DFT results

Q: What does transition-state theory on PBEsol give for a single Cu adatom at a B-type step on Cu(111) with Ti in every other edge site (remark: the same calculation in r2SCAN+rVV10 missed its lab check on barriers; the added element's arrangement is assumed; only a scale, as the barrier is under 3 kT)?
A: The rate per path of hopping on the terrace (25 °C) is 2.3e+11 s⁻¹, the rate per path of hopping on the terrace (100 °C) is 3.6e+11 s⁻¹, the rate per path of hopping on the terrace (250 °C) is 5.9e+11 s⁻¹ and the rate per path of hopping on the terrace (400 °C) is 7.8e+11 s⁻¹.

Q: What does transition-state theory on r²SCAN+rVV10 give for a single W adatom at a step along the close-packed direction of W(110) (remark: this method missed its lab check on barriers; the slab's magnetism may be an artefact)?
A: The rate per path of hopping on the terrace (25 °C) is 3.6e-05 s⁻¹, the rate per path of hopping on the terrace (100 °C) is 0.080 s⁻¹, the rate per path of hopping on the terrace (250 °C) is 520 s⁻¹ and the rate per path of hopping on the terrace (400 °C) is 67000 s⁻¹.

Q: What does transition-state theory on r²SCAN+rVV10 with PBEsol's prefactor give for a single Rh adatom at an A-type step on Rh(111) with Ta in every other edge site (remark: this method missed its lab check on barriers; the slab's magnetism may be an artefact; the added element's arrangement is assumed)?
A: The rate per path of hopping on the terrace (25 °C) is 5.5e+08 s⁻¹, the rate per path of hopping on the terrace (100 °C) is 2.9e+09 s⁻¹, the rate per path of hopping on the terrace (250 °C) is 2e+10 s⁻¹ and the rate per path of hopping on the terrace (400 °C) is 5.6e+10 s⁻¹.

Task: estimate the transition-state theory on r²SCAN+rVV10 result for isolated Ru(ads) at step B (triangular microfacet) of Ir(111) (remark: this method missed its lab check on barriers; functionals disagree on its spin).
Answer: rate per path of hopping on the terrace (25 °C) 1.2e+08 s⁻¹, rate per path of hopping on the terrace (100 °C) 8.6e+08 s⁻¹, rate per path of hopping on the terrace (250 °C) 8.2e+09 s⁻¹ and rate per path of hopping on the terrace (400 °C) 2.9e+10 s⁻¹

Task: estimate the transition-state theory on PBEsol result for a single Cu adatom at an A step (with a square microfacet) of Pt(111) (remark: the same calculation in r2SCAN+rVV10 missed its lab check on barriers).
Answer: rate per path of hopping on the terrace (25 °C) 1.2e+09 s⁻¹, rate per path of hopping on the terrace (100 °C) 5.7e+09 s⁻¹, rate per path of hopping on the terrace (250 °C) 3.2e+10 s⁻¹ and rate per path of hopping on the terrace (400 °C) 8.5e+10 s⁻¹

Q: What does transition-state theory on PBEsol give for a single Ru adatom at the triangular-microfacet B-type step edge of Ru(0001), Mn-substituted at every third edge site (remark: the same calculation in r2SCAN+rVV10 missed its lab check on barriers; a lower route may have been missed; functionals disagree on its spin; the added element's arrangement is assumed)?
A: The rate per path of hopping on the terrace (25 °C) is 1.0 s⁻¹, the rate per path of hopping on the terrace (100 °C) is 350 s⁻¹, the rate per path of hopping on the terrace (250 °C) is 260000 s⁻¹ and the rate per path of hopping on the terrace (400 °C) is 1e+07 s⁻¹.